Crystal & Symmetry & Theory & Net moment [μB per atom] \\
\hline
Mg3W2B10 & C2/m, No. 12 & PBE & 0.00 \\
Zr3Al4C6 & R-3m, No. 166 & PBE & 0.00 \\